According to transition-state theory on r²SCAN+rVV10, the reaction Si-CH3 + CH3OH → Si-OCH3 + CH4 of one molecule with one Si-CH3 bond in amorphous hydrogenated silicon carbonitride (a-SiCN:H) containing 39 at.% hydrogen (Si36N22C28H54 model) (for a single Si–C bond of 1.87 Å chosen as representative, the attacked Si having 1 H and 3 C nearest neighbours and the leaving C having 3 H and 1 Si, at 105°, 113° and 114° to the bond) (remark: not checked against measurements; the glass is a bond-switching model; no tunnelling or back reaction) has a base-10 logarithm of the ZPE-inclusive rate prefactor in s⁻¹ at 25 °C of 14.5, a log10 rate coefficient (s⁻¹, molecule already at the bond, 400 °C) of -5.6, a common logarithm of the rate per bond in s⁻¹ at sorption equilibrium with 1 bar of gas at 400 °C of -9.1, a base-10 logarithm of the ZPE-inclusive rate prefactor in s⁻¹ at 400 °C of 13.3, a log10 rate coefficient (s⁻¹, molecule already at the bond, 900 °C) of 2.1 and a common logarithm of the rate per bond in s⁻¹ at sorption equilibrium with 1 bar of gas at 900 °C of -3.1.